Calculated properties

MoTaN2 [P321]; r2SCAN+SOC; N(E) within ~0.4 eV of EF 0.485 states/eV per atom
rhombohedral lanthanum gallate [R-3c], [0001] axis strained uniaxially by -3%; r²SCAN; average strain perpendicular to the loading direction 0.733 %